Computed values

Crystal; Symmetry; System; Theory; V/N [Å³/atom]
Sn4Ge3C; No. 215; +1.2% uniaxial strain parallel to [111]; GGA-PBEsol; 25.0